Calculated properties

We ran PBE+D3 on α-quartz silica (remark: doubtful: it includes the strain energy of another functional's geometry) and found that its energy relative to the I4/mmm structure is -32.01 meV/atom. When niobium pentoxide (Nb2O5) (Pmmn) is calculated with MACE-MPA-0 (machine-learned potential), the energy relative to the I4/mmm structure is -137.2 meV/atom. We ran MEAM (force field) on Fe2Ni (I4/mmm) (started as Fmmm) and found that its energy relative to the I4/mmm structure is 0.00 meV/atom. We ran PET-OMAD-S (machine-learned potential) on rock-salt LiCl (Fm-3m) (remark: doubtful: it includes the strain energy of another functional's geometry) and found that its energy relative to the I4/mmm structure is -58.75 meV/atom.